Calculated properties

Crystal & Space group & System & Functional & Result & experiment \\
\hline
SnAlAgSe₄ & I4̄ & P_Se, site fraction 1/20 & DD-r2SCANH & calculated maximum bandgap in the neighbourhood of the Fermi energy 1.774 eV; calculated electronic gap between occupied and empty levels 1.774 eV; total spin moment per cell 1 μ_B; highest spin magnetic moment among all atomic sites 0.468 μ_B & undoped SnAlAgSe4 (tetragonal): band gap = 1.85 eV \\
Hg₄MgTe₅ & R3m & neutral v_Te (site 4 of 5), 40-atom supercell & B1WC & calculated maximum bandgap in the neighbourhood of the Fermi energy 0.732 eV; calculated electronic gap between occupied and empty levels 0.732 eV & - \\